Calculated properties

* Ta4CoSi in I422: r2SCAN meta-GGA calculated electronic band gap 0.0 eV
* Al3 In2 P5 in #44: r2SCAN meta-GGA calculated electronic band gap 1.9 eV